Crystal, Space group, Theory, Cell volume per atom [A^3/atom]
SnCd2HgS4, "I-4, tetragonal", r²SCAN, 27.6